{"compound": "amorphous InGaZnO4 of low density (5.53 g/cm³)", "system": "O atom (bonded to 1 In and 2 Ga; 2.90 Å from the defect) at an O vacancy holding one H (charge -1; as H on metal; the missing O was bonded to 3 In and 1 Ga; nearest metals Ga at 1.9 Å, In at 2.6 Å, In at 2.7 Å, In at 3.1 Å and Ga at 3.2 Å)", "method": "HSE06 on r²SCAN geometries", "remark": "such values missed their lab check; a learned potential made the glass; metals trap two of the electrons, and in HSE06 such forms are almost never as stable as charge +1; includes a lasting rearrangement of the glass", "C_Q(¹⁷O) [MHz]": 4.29}